## Hf2TiS6 (C2/m), sheet, 1 layer
PBE+D3(BJ) results
hole mass (harmonic mean over directions): 0.220 m_e

## BiSbS$_{3}$ (Cm, monoclinic), ultrathin sheet, 1-layer
PBE+D4 results
hole mass (harmonic mean over directions): 1.569 m_e

## Rb$_{3}$NaF$_{4}$ (rubidium sodium fluoride) (Pm-3m, cubic)
GGA-PBEsol results
remark: doubtful
hole mass (harmonic mean over directions): 2.284 m_e

## W$_{3}$MoSe$_{3}$S$_{3}$Te$_{2}$ (Pm, monoclinic)
r²SCAN+D3(BJ) results
hole mass (harmonic mean over directions): 0.900 m_e
energy of mixing from W3MoS6Te2 and W3MoSe6Te2 in the Pm structure: 14.51 meV/atom